formula & space group & case & method & transition level above valence band (+1/0) [eV] & transition level below conduction band (+1/0) [eV] \\
\hline
BaSr3O4 & Cmmm & Cl on O's site, site 4i at 0 0.26 0 & HSE06 & 4.16 & 0.01 \\